Crystal, Symmetry, Case, Method, Remark, Result
ScC2, C2/c, -, r2SCAN+SOC, -, DOS within ~0.2 eV of E_F 0.253 states/eV per atom
PbSn2Cd2Te5, I4mm, -, DFT-PBEsol, -, DOS within ~0.2 eV of E_F 0.182 states/eV per atom
FeNi6Ge, P4/mmm, uniaxial strain ε = +1.6% along [001], v2-sregTM, -, DOS within ~0.2 eV of E_F 0.656 states/eV per atom; spin polarization around the Fermi energy -51.61 %; maximum spin magnetic moment on a single atom 2.992 μ_B
Ti3MoB4, R-3m, with the lattice vectors of Ti3CrB4, DFT-r2SCAN, -, DOS within ~0.2 eV of E_F 0.359 states/eV per atom
Ba2PtNi3, R-3m, uniaxial strain ε = +1% along [0001], BEEF-vdW, -, DOS within ~0.2 eV of E_F 0.467 states/eV per atom
Co3P4, Immm, -, DFT-PBEsol, -, DOS within ~0.2 eV of E_F 0.688 states/eV per atom
WRu2Ni3Al4, P4mm, uniaxial strain ε = +1% along [110], MS0, -, DOS within ~0.2 eV of E_F 0.581 states/eV per atom
FeMnPt3Ni, P4mm, at a pressure of 2 GPa, MGGAC, not the ground state, DOS within ~0.2 eV of E_F 0.732 states/eV per atom; spin polarization around the Fermi energy -62.01 %; maximum spin magnetic moment on a single atom 4.081 μ_B